{"compound": "rhombohedral Au2BiCl6Tl", "space_group": "R-3, #148", "method": "DFT-r2SCAN", "mean atomic volume [Å³ per atom]": 30}
{"compound": "monoclinic Pb4Sc5", "space_group": "C2/m, #12", "method": "r²SCAN+SOC", "mean atomic volume [Å³ per atom]": 24}